First-principles data

When a Pb substitutional on Ca in rock salt CaSe [Fm-3m, No. 225] (1 in 16) is calculated with LDA, the substitution energy is 3.40 eV. When MnVSi2 [P21] is calculated with PBEsol, the energy of formation is -0.50 eV per atom. We ran AM05 on monoclinic Ti4Si3Ge [P2/m, No. 10] and found that its density of states within about 0.4 eV of the Fermi level is 0.577 states/eV per atom. We ran PBE on the (110) face of orthorhombic tridymite (SiO2) [C222_1, No. 20] (13.1 Å film) (remark: doubtful: it includes the strain energy of another functional's geometry) and found that its surface energy is 1.73 J/m². Measurements on SiO2 (phase not stated) find a mean surface energy of 0.287 J/m² (surface free energy in vacuo). We ran WC on a sheet of V2F3Br3 (remark: doubtful) and found that its work function is 5.77 eV. When trigonal SrGe2(11-20) surface (10.3 Å film) is calculated with PBEsol, the surface energy is 0.69 J/m². We ran PBE+D3(BJ) on orthorhombic Sb2Se3 [Pnma, No. 62] and found that its mean electron mass is 0.17 electron masses. Experiment gives it an electron mass of 2.2 m_e. We ran PBEsol on a neutral O vacancy defect in 3R-InCuO2 (28-atom cell, from the pure elements) and found that its defect formation energy is 3.78 eV. When monoclinic B4N3P [Cm, No. 8] is calculated with PBE, the calculated widest gap near the Fermi level is 0.773 eV and the calculated gap between filled and empty levels is 0.773 eV. When a Nb substitutional on Ti in orthorhombic Mo4TaTi [Amm2, No. 38] (1 in 6) is calculated with PBE, the lattice constant a is 4.490 Å, the lattice constant b is 3.194 Å, the lattice constant c is 13.56 Å, the mean distance from the doped site to its 14 nearest neighbours is 2.953 Å and the change in volume per atom is 0.328 %. We ran rev-vdW-DF2 on a neutral W vacancy defect in hexagonal MoWTe4 [P-6m2, No. 187] (24-atom cell, from the pure elements) and found that its defect formation energy is 1.96 eV. When a Bi substitutional on Te in rhombohedral Sb2Se2Te [R3m, No. 160] (under +3% of biaxial strain in the (0001) plane, 1 in 7) is calculated with PBE+D3(BJ), the lattice constant a is 4.230 Å, the lattice constant c is 27.70 Å, the mean distance from the doped site to its 3 nearest neighbours is 3.052 Å and the change in volume per atom is -0.661 %. When a S substitutional on C in rhombohedral HfTiCN [R3m, No. 160] (1 in 7) is calculated with r²SCAN (remark: doubtful: it includes the strain energy of another functional's geometry), the substitution energy is 0.43 eV. When In substituting for Ge in Ge [P-3m1] (under -2% of biaxial strain in the (0001) plane, 1 in 36) is calculated with r²SCAN (remark: doubtful: it includes the strain energy of another functional's geometry), the substitution energy is 0.50 eV. When a thin (111)-oriented layer of Fe (about 12 Å thick, with V for the outermost Fe) is calculated with PBEsol (remark: doubtful), the work function is 3.80 eV. When Al4Sb2AsP [P-42m] is calculated with PBEsol0 (remark: doubtful: it includes the strain energy of another functional's geometry), the energy of mixing from Al4As3P and Al4Sb3P in the P-43m structure is 20.20 meV/atom.